First-principles data

formula; space group; system; functional; mean electron mass [electron masses]
Cd1 Ga2 Ge1 O8 Zn2; Cm; -1.5% [010] uniaxial strain, lateral dimensions fixed; DFT-PBE; 0.17